Computed values

Task: estimate the DFT-r2SCAN result for SiO₂ in No. 4.
Answer: bulk modulus K 59 GPa
Experimentally, SiO2 (amorphous, fused silica) has a bulk modulus of 37 GPa (approximate value).